DFT results

Ru(0001), with a quarter layer of O in hcp hollows (2×2), surface O atom (bonded to 3 Ru, and to Hf of the adsorbate; 0.1 Å above the adsorbate-free surface's top heavy atom) beside intact adsorbed HfF4, coverage 0.99 per nm²
functional: r²SCAN+rVV10
shortest bond length O-Ru: 2.07 Å
longest bond length O-Ru: 2.09 Å
bond length O-Hf (to the adsorbate): 2.17 Å